DFT (PBE) gives MgHg<sub>3</sub>Ge<sub>2</sub>Se<sub>8</sub> in C2 (ε<sub>biax</sub> = +0.8% in the (001) plane) a maximum first-shell Mg–neighbour separation r<sub>max</sub> of 2.630 Å and an out-of-plane strain ε<sub>⊥</sub> for the (001) orientation of -0.329 %. DFT (PBEsol) gives perovskite MgGeO3 in Pnma (+0.5% biaxial strain in the (001) plane) a maximum first-shell Mg–neighbour separation r<sub>max</sub> of 2.109 Å and an out-of-plane strain ε<sub>⊥</sub> for the (001) orientation of -0.334 %. r2SCAN meta-GGA gives Mg<sub>2</sub>Zn<sub>3</sub>O<sub>5</sub> in Imm2 (ε<sub>biax</sub> = +0.5% in the (001) plane) a maximum first-shell Mg–neighbour separation r<sub>max</sub> of 1.972 Å and an out-of-plane strain ε<sub>⊥</sub> for the (001) orientation of -0.770 %. DFT (PBEsol) gives Mg<sub>2</sub>CdZnO<sub>4</sub> in Pm (ε<sub>biax</sub> = -2% in the (001) plane) a maximum first-shell Mg–neighbour separation r<sub>max</sub> of 2.015 Å and an out-of-plane strain ε<sub>⊥</sub> for the (001) orientation of 2.239 %.